formula	space group	system	theory	remark	defect formation energy [eV]
NbW₃S₃Se₅	Pm, #6	neutral selenium monovacancy (site 1 of 5), 24-atom supercell, referenced to the pure elements	PET-OMat-S (machine-learned potential)	doubtful: it includes the strain energy of another functional's geometry	2.58
Y₂PbTe₄	P1̄, #2	neutral hydrogen in an interstitial position, 35-atom supercell, referenced to the pure elements	MACE-MPA-0+D3(BJ) (machine-learned potential)	-	0.64
InGa₅Sb₆	R3, #146	neutral antimony interstitial, 24-atom supercell, referenced to the pure elements	DFT (PBEsol)	-	2.43
Ba₂PbB₆O₁₂	R3̄, #148	neutral barium monovacancy, 42-atom supercell, referenced to the pure elements	r2SCAN meta-GGA	-	8.31